DFT results

Q: What does r2SCAN+U+rVV10 give for CoSbF6 (P4/mmm)?
A: The calculated density is 3.57 g/cm³, the formation energy with respect to competing phases is 320 meV per atom and the D(E_F) is 0.19 per eV per atom.

Q: What does r2SCAN+rVV10 give for As2Se3Y4 (C2/m)?
A: The calculated density is 5.13 g/cm³, the formation energy with respect to competing phases is 7 meV per atom and the energy of cohesion is 5.54 eV per atom.

Q: What does GGA-PBEsol give for YCo2Cu2Al (Cmmm)?
A: The calculated density is 7.09 g/cm³, the formation energy with respect to competing phases is 81 meV per atom and the D(E_F) is 0.74 per eV per atom.

Task: estimate the r2SCAN+rVV10 result for AlGaMnSeTe3 (P3m1).
Answer: calculated density 5.14 g/cm³, formation energy with respect to competing phases 73 meV per atom, energy of cohesion 3.46 eV per atom and D(E_F) 0.07 per eV per atom

Q: What does r2SCAN meta-GGA give for O29V12 (P1)?
A: The calculated density is 3.74 g/cm³ and the energy of cohesion is 5.86 eV per atom.

Q: What does r2SCAN+rVV10 give for MoNb2Te4 (Cm)?
A: The calculated density is 7.56 g/cm³, the formation energy with respect to competing phases is 44 meV per atom, the energy of cohesion is 4.65 eV per atom and the D(E_F) is 0.35 per eV per atom.

Q: What does r2SCAN meta-GGA give for NbWCo2 (C2/m)?
A: The calculated density is 12.07 g/cm³, the formation energy with respect to competing phases is 56 meV per atom, the energy of cohesion is 5.97 eV per atom and the D(E_F) is 0.81 per eV per atom.

Task: estimate the r2SCAN+rVV10 result for Cl6ReZn (P-31c).
Answer: calculated density 4.15 g/cm³, formation energy with respect to competing phases -27 meV per atom and energy of cohesion 3.32 eV per atom

Task: estimate the r2SCAN+rVV10 result for PtTiF7 (P2/c).
Answer: calculated density 5.20 g/cm³, formation energy with respect to competing phases 50 meV per atom and energy of cohesion 4.51 eV per atom

Experiment gives In2Se3 (phase not stated) a density of 5.67 g/cm³ (300 K) and a cohesive energy of 3.05 eV per atom (heats of formation).
Task: estimate the r2SCAN+rVV10 result for alpha-In2Se3 (R3m).
Answer: calculated density 5.22 g/cm³ and energy of cohesion 3.33 eV per atom

Q: What does r2SCAN+U give for Cu2LuO4 (I41/a)?
A: The calculated density is 8.23 g/cm³ and the formation energy with respect to competing phases is -34 meV per atom.

Q: What does r2SCAN+rVV10 give for Cr2SSe2 (C2/c)?
A: The calculated density is 5.20 g/cm³, the formation energy with respect to competing phases is 17 meV per atom and the energy of cohesion is 4.09 eV per atom.

Q: What does r2SCAN meta-GGA give for Fe3LaO6 (Iba2)?
A: The calculated density is 5.52 g/cm³, the formation energy with respect to competing phases is 119 meV per atom and the energy of cohesion is 5.62 eV per atom.

Q: What does r2SCAN+rVV10 give for F2OSi (Pnma)?
A: The calculated density is 2.68 g/cm³ and the energy of cohesion is 5.65 eV per atom.

Q: What does r2SCAN meta-GGA give for MgMo2N4Zn (Pm)?
A: The calculated density is 7.17 g/cm³, the formation energy with respect to competing phases is 24 meV per atom and the energy of cohesion is 4.93 eV per atom.

Q: What does r2SCAN meta-GGA give for AgFe2Ge (I4/mmm)?
A: The calculated density is 8.18 g/cm³, the formation energy with respect to competing phases is 204 meV per atom, the energy of cohesion is 3.87 eV per atom and the D(E_F) is 0.28 per eV per atom.

In experiments on O3Ti2 (R-3c), the density is 4.53 g/cm³ (298 K).
Q: What does r2SCAN+U give for O3Ti2 (C2/c)?
A: The calculated density is 4.40 g/cm³.

Task: estimate the r2SCAN meta-GGA result for Be7BP3 (P2221).
Answer: calculated density 2.25 g/cm³, energy of cohesion 4.12 eV per atom and D(E_F) 0.01 per eV per atom

Q: What does GGA-PBEsol give for MnMoN (Pmn21)?
A: The calculated density is 8.45 g/cm³, the formation energy with respect to competing phases is 97 meV per atom and the D(E_F) is 0.46 per eV per atom.

Task: estimate the r2SCAN meta-GGA result for BaCa2O3 (P21/m).
Answer: calculated density 4.58 g/cm³, formation energy with respect to competing phases 46 meV per atom and energy of cohesion 5.47 eV per atom

Q: What does r2SCAN meta-GGA give for CPt4Ta3 (P21/m)?
A: The calculated density is 18.79 g/cm³, the formation energy with respect to competing phases is 49 meV per atom, the energy of cohesion is 7.51 eV per atom and the D(E_F) is 0.41 per eV per atom.

Task: estimate the r2SCAN+U result for Cu3NaO12Os4 (Im-3).
Answer: calculated density 9.38 g/cm³ and D(E_F) 0.321 per eV per atom

Q: What does r2SCAN+rVV10 give for NbS5Y2 (P1)?
A: The calculated density is 4.50 g/cm³, the formation energy with respect to competing phases is 53 meV per atom and the energy of cohesion is 5.78 eV per atom.

Task: estimate the r2SCAN+rVV10 result for Cr2CuAs2 (P3m1).
Answer: calculated density 6.29 g/cm³, formation energy with respect to competing phases 189 meV per atom, energy of cohesion 3.69 eV per atom and D(E_F) 0.31 per eV per atom